Calculated properties

Calculations on the (10-11) surface of LaGe2 [P6/mmm] with r2SCAN yield a surface energy of 0.54 J/m².
Calculations on the (103) facet of thallium selenate [Pnma, orthorhombic] with r2SCAN+rVV10 yield a surface energy of 0.30 J/m².
Calculations on the (211) facet of Hg2SnSiP4 [I-4, tetragonal] with r2SCAN+rVV10 yield a surface energy of 0.78 J/m².
With r2SCAN+rVV10, we obtain for the (213) facet of Rb2SbBr5 [I4mm, tetragonal] a surface energy of 0.16 J/m².
Calculations on the (102) facet of YGa15Al16As32 [I-42m, tetragonal] with r2SCAN yield a surface energy of 0.93 J/m².
With r2SCAN, we obtain for the (11-1) facet of Ti12Sn3O30(NO2) [C2, monoclinic] (remark: may be polar) a surface energy of 1.10 J/m².
With r2SCAN, we obtain for the (310) facet of cubic spinel ZnV2O4 a surface energy of 1.67 J/m².
Calculations on the (21-31) surface of LaRh3Ga2 [P6/mmm] with r2SCAN yield a surface energy of 1.62 J/m².